Simulation summary

## monoclinic (P21/c) HfO2 with Y on 6.25% of the cation sites and compensating vacancies on 1.56% of the O sites, clamped to the polar phase's (001) plane at -2% biaxial strain, in its own lowest orientation, one quasi-random Hf30Y2O63 cell
HSE06 on r²SCAN+rVV10 geometries results
remark: not checked against measurements
film energy relative to the polar orthorhombic phase (Pca2_1) film: -42.2 meV per formula unit

## La,Nb-codoped polar orthorhombic HfO$_{2}$ (Pca2₁) with 6.25% La and 6.25% Nb on the cation sites, in-plane lattice fixed to the polar phase's (001) plane at 0% biaxial strain, most stable orientation of this phase, one Hf$_{28}$La$_{2}$Nb$_{2}$O$_{64}$ special quasirandom structure
LDA results
remark: not checked against measurements
film energy relative to the polar orthorhombic phase (Pca2_1) film: 0.0 meV per formula unit